When monoclinic Mg2GeSiO6 (Cc) (uniaxial [010] strain of +3.6%, laterally clamped) is calculated with r²SCAN, the hole mass (harmonic mean over directions) is 4.136 m_e and the uniaxial stress, positive in tension is 4.897 GPa.